Simulation summary

r²SCAN+rVV10 gives a sheet of Ni3GaTe2 (two layers, turned 180°, Te over Ga) a work function of 4.4 eV. HSEsol predicts that a 2D sheet of CoSe (cobalt(II) selenide) (untwisted bilayer, Se facing a hollow of the other layer) has a work function of 4.6 eV. LDA predicts that a 2D sheet of Ni3GeTe2 (180°-twisted bilayer, Te-on-Ge stacking) has a work function of 4.5 eV. r²SCAN+D3(BJ) predicts that a sheet of SnHgSe2 (two layers, parallel, Se over a hollow) (remark: doubtful) has a work function of 4.2 eV.